Simulation summary

Calculations on Mg3Rh3Sn (space group R-3m) with Meep, on r²SCAN yield a wire-grid extinction ratio at 193 nm of 14.2 dB and a wire-grid transmittance at 193 nm of 25 %.

With r²SCAN, at 300 K with vibrations, we obtain for Th6Cd23 (space group Fm-3m) a volume at 300 K with vibrations by r2SCAN of 24.15 Å³ per atom.